DFT results

crystal	space group	case	theory	net spin on all the Al atoms [electrons]	net spin on all the Ir atoms [electrons]	net spin on all the O atoms [electrons]
α-Al2O3	R-3c	Ir on Al's site, charge +3, spin 3/2, about C3 symmetry	DD-PBE0 on HSE06 geometries	0.03	1.62	1.35